Simulation summary

With HSE12, we obtain for monoclinic Rh9Sc2La (space group C2/m, monoclinic) a density of states N(E) averaged over approximately EF ± 0.4 eV of 0.561 states/eV per atom. Calculations on Mg6LaCu2 (space group P4/mmm) with LDA yield a density of states N(E) averaged over approximately EF ± 0.4 eV of 0.549 states/eV per atom. With rVV10, we obtain for an In_{Sn} center (site 2 of 4) in trigonal Sn4VS3Se7 (space group P3m1, trigonal) (1 in 12) a density of states N(E) averaged over approximately EF ± 0.4 eV of 0.424 states/eV per atom, a spin polarisation in the vicinity of the Fermi level of 38.49 % and a maximum atom-resolved spin moment of 1.477 μ_B. With LDA, we obtain for a Pb_{V} center in trigonal VSi2 (vanadium disilicide) (space group P3_212, trigonal) (1 in 9) a density of states N(E) averaged over approximately EF ± 0.4 eV of 0.444 states/eV per atom.